Calculated properties

At the GGA-PBE level, a (101) slab of β-tin (d$_{slab}$ = 5.7 Å) shows a surface energy σ of 0.31 J/m². In experiments on Sn (I41/amd), the mean surface energy is 0.69 J/m².
At the GGA-PBE level, the (110) surface of TaOs2Al (Fm-3m) (8.7 Å film) (remark: doubtful: it includes the strain energy of another functional's geometry) shows a surface energy σ of 2.76 J/m².
At the PET-OMat-S (machine-learned potential) level, a (001) slab of bcc strontium (d$_{slab}$ = 16.3 Å) shows a surface energy σ of 0.29 J/m².
According to PET-MAD-S 1.6 (machine-learned potential), a (001) slab of body-centered cubic potassium (d$_{slab}$ = 13.0 Å) has a surface energy σ of 0.13 J/m². Experiment gives K (Im-3m) a mean surface energy of 0.12 J/m².
According to GGA-PBEsol, a (11-20) slab of ordered Mg$_{0.25}$Cd$_{0.5}$Zn$_{0.25}$O (P3m1) (d$_{slab}$ = 5.1 Å) has a surface energy σ of 0.91 J/m².
According to optB88-vdW, a (001) slab of CaBi$_{2}$ (Cmcm) (d$_{slab}$ = 6.8 Å) has a surface energy σ of 0.76 J/m².
At the GGA-PBE level, the (0001) surface of trigonal Te (P3121) (9.9 Å film) shows a surface energy σ of 0.34 J/m².
At the PET-OMAD-S (machine-learned potential) level, a (100) slab of ordered Zr$_{0.5}$Ti$_{0.5}$Si (Pmn2$_{1}$) (d$_{slab}$ = 5.6 Å) shows a surface energy σ of 2.02 J/m².
At the PET-OMat-S (machine-learned potential) level, a (101) slab of Ta$_{2}$Co (I4/mcm) (d$_{slab}$ = 5.8 Å) shows a surface energy σ of 2.64 J/m².
According to GGA-PBE, the (001) surface of RuCo5 (P2/m) (18.6 Å film) has a surface energy σ of 2.18 J/m².
According to GGA-PBE, a (001) slab of Na$_{4}$OBr$_{2}$ (I4/mmm) (d$_{slab}$ = 14.5 Å) has a surface energy σ of 0.18 J/m².
According to MS2, a (10-10) slab of MgAl (R-3m) (d$_{slab}$ = 6.2 Å) (remark: doubtful: it includes the strain energy of another functional's geometry) has a surface energy σ of 0.81 J/m².
According to PET-OMat-S (machine-learned potential), a (001) slab of ThPd (Pnma) (d$_{slab}$ = 5.8 Å) has a surface energy σ of 1.22 J/m².
According to DFT-LDA, a (10-10) slab of SiC (silicon carbide) (P6$_{3}$/mmc) (d$_{slab}$ = 9.9 Å) (remark: doubtful: it includes the strain energy of another functional's geometry) has a surface energy σ of 3.47 J/m². In experiments on SiC (phase not stated), the mean surface energy is 2.8 J/m² (ceramic).
According to r²SCAN, a (11-20) slab of Hg$_{2}$ZnS$_{2}$Se (P3m1) (d$_{slab}$ = 8.3 Å) has a surface energy σ of 0.19 J/m².
At the revPBE level, the (111) surface of AuSn2 (Fm-3m) (15.4 Å film) (remark: doubtful: it includes the strain energy of another functional's geometry) shows a surface energy σ of 0.35 J/m².
At the GGA-PBE level, a (110) slab of Nb$_{5}$CN$_{4}$ (I4/m) (d$_{slab}$ = 14.8 Å) (remark: doubtful: it includes the strain energy of another functional's geometry) shows a surface energy σ of 1.50 J/m².
According to GGA-PBEsol, a (110) slab of CoFe (Pm-3m) (d$_{slab}$ = 7.9 Å) has a surface energy σ of 2.62 J/m².
According to PET-MAD-S 1.6 (machine-learned potential), a (11-20) slab of Pb$_{3}$S$_{2}$Se (P-3m1) (d$_{slab}$ = 8.6 Å) has a surface energy σ of 0.28 J/m².
According to GGA-PBE, a (100) slab of HfTi$_{2}$ (C2/m) (d$_{slab}$ = 5.3 Å) has a surface energy σ of 2.00 J/m².
At the GGA-PBEsol level, a (010) slab of TiSi (titanium monosilicide) (Cmmm) (d$_{slab}$ = 8.4 Å) (remark: doubtful: it includes the strain energy of another functional's geometry) shows a surface energy σ of 1.40 J/m².
At the DFT-LDA level, a (110) slab of B2 rubidium bromide (d$_{slab}$ = 14.4 Å) shows a surface energy σ of 0.24 J/m².
According to WC, a (001) slab of B1 hafnium nitride (d$_{slab}$ = 4.5 Å) (remark: doubtful: it includes the strain energy of another functional's geometry) has a surface energy σ of 1.70 J/m².
According to PET-OMAD-S (machine-learned potential), a (11-20) slab of ordered Sn$_{0.5}$Ge$_{0.5}$S$_{0.5}$Te$_{0.5}$ (R3m) (d$_{slab}$ = 6.2 Å) has a surface energy σ of 0.46 J/m².